Within r²SCAN, with a core hole, CsNi4Sb2 (R-3m) is found to have a mean Ni 2p3/2 BE (with core hole) of 852.09 eV and a largest Ni 2p3/2 core-level shift between any two sites of 0.21 eV.